Task: estimate the r2SCAN ΔSCF on r2SCAN+rVV10 geometries result for a C atom (in C6H16HfN2O; bonded to 3 H and C; one of 2 alike) of the adsorbed product of the step O-Hf(NEtMe)3* + O → O-HfO(NEtMe)2* + NEtMe (earlier: Hf(NEtMe)4 binds at O-H and loses NEtMe as HNEtMe) on silanol-terminated SiO2 (α-cristobalite, (101) face) with 4.9 single ≡Si–OH sites per nm² (θ = 0.61 nm⁻²) (remark: its lab check passed, but had no case like this; the product may have lower forms).
Answer: C 1s core-level binding energy (CLBE, from the surface's pre-adsorption vacuum level, aligned to one measured peak) 290.28 eV

Task: estimate the PBEsol ΔSCF on r2SCAN+rVV10 geometries result for a C atom (in C9H16HfN2; bonded to 3 H and N; one of 3 alike) of the adsorbed product of the step O-Hf(C5H5)(NMe2)2* + O → O-Hf(C5H5)(NMe2)(NMeCH2)* + OH (earlier: HfCp(NMe2)3 binds at O-H and loses NMe2 as HNMe2) on hydroxyl-covered monoclinic HfO2(-111) with OH densities of 2.3 nm⁻² (terminal) and 2.3 nm⁻² (bridging) (θ = 0.76 nm⁻²) (remark: its lab check passed, but had no case like this; the product may have lower forms).
Answer: C 1s core-level binding energy (CLBE, from the surface's pre-adsorption vacuum level, aligned to one measured peak) 290.22 eV